DFT results

Formula	Symmetry	Functional	Theoretical band gap with SOC [eV]
CuTe2Se2	C2/c	HSE	0.00